[hybrid DFT (HSE06)] IrRhGe4 (space group I41/amd) (remark: doubtful: it includes the strain energy of another functional's geometry): formation energy = -0.36 eV per atom
[DFT (LDA)] triclinic bismuth tantalate (remark: doubtful: it includes the strain energy of another functional's geometry): formation energy = -2.59 eV per atom
[r2SCAN+rVV10] rhombohedral Sc2SiS (space group R-3m, rhombohedral): formation energy = -1.49 eV per atom
[PET-MAD-S 1.6 (machine-learned potential)] Ba2CPNBr2 (space group Cm) (remark: doubtful: it relaxed to a cell whose proportions differ from the given one's by over 8%): formation energy = -1.57 eV per atom
[DFT (PBEsol)] orthorhombic barium orthosilicate: formation energy = -3.11 eV per atom [measured: formation enthalpy = -2287.8 kJ/mol (298 K)]
[MACE-MPA-0 (machine-learned potential)] Ta2Co5NiAl4 (space group I4/mmm): formation energy = -0.47 eV per atom
[DFT (PBEsol)] orthorhombic Sr4AlGa5 (space group Amm2, orthorhombic): formation energy = -0.43 eV per atom
[DFT (LDA)] Ta4Pt4Al3In (space group P-43m) (remark: doubtful: it includes the strain energy of another functional's geometry): formation energy = -0.59 eV per atom
[DFT (LDA)] monoclinic Cu2Hg4Al2Te3Se5 (space group Pm, monoclinic) (remark: doubtful: it includes the strain energy of another functional's geometry): formation energy = -0.29 eV per atom
[DFT (r2SCAN)] monoclinic In5AlP4Sb2 (space group Pm, monoclinic): formation energy = -0.31 eV per atom
[r2SCAN-L] BaSbAs (space group P21/m) (remark: doubtful: it includes the strain energy of another functional's geometry): formation energy = -0.91 eV per atom
[hybrid DFT (HSE06)] tetragonal Sc3Pd2Zn (space group P4/mmm, tetragonal) (remark: doubtful: it includes the strain energy of another functional's geometry): formation energy = -0.84 eV per atom
[DFT (PBEsol)] tetragonal Ba5AuAg4 (space group P4/mmm, tetragonal): formation energy = -0.29 eV per atom
[PBEsol+D3] CsRb2Ag3Bi2 (space group R-3m): formation energy = -0.23 eV per atom
[hybrid DFT (HSE06)] tetragonal TiPd2Sn (space group I4/mmm, tetragonal) (remark: doubtful: it includes the strain energy of another functional's geometry): formation energy = -0.77 eV per atom
[PET-MAD-S 1.6+D3(BJ) (machine-learned potential)] trigonal PoSbBr (space group P3m1, trigonal), 2D sheet, 1-layer slab: formation energy = -0.31 eV per atom
[PET-OMat-S (machine-learned potential)] tetragonal ThRuSi3 (space group I4mm, tetragonal): formation energy = -0.74 eV per atom
[DFT (r2SCAN)] Ba3Pb5Si4O16 (space group Pm): formation energy = -2.55 eV per atom
[hybrid DFT (HSE06)] Hf3Sc3Ru4Ni2 (space group I4/mmm): formation energy = -0.80 eV per atom
[DFT (r2SCAN)] trigonal TaWN (space group P31m, trigonal): formation energy = -0.55 eV per atom
[DFT (r2SCAN)] tetragonal MnGa3 (space group P4_2/mnm, tetragonal): formation energy = -0.09 eV per atom
[DFT (PBEsol)] SrCaGe (space group P4/nmm): formation energy = -0.59 eV per atom
[WC] orthorhombic In5Sb2PS3 (space group Pmm2, orthorhombic) (remark: doubtful: it includes the strain energy of another functional's geometry): formation energy = -0.24 eV per atom
[DFT (PBEsol)] rhombohedral ZnAlPS (space group R3m, rhombohedral): formation energy = -0.70 eV per atom